Computed values

tetragonal Be1 Te4 Zn3 in I-42m, (1 0 0) face, d_slab = 14.9 Å | PBEsol | theoretical smallest direct gap 1.030 eV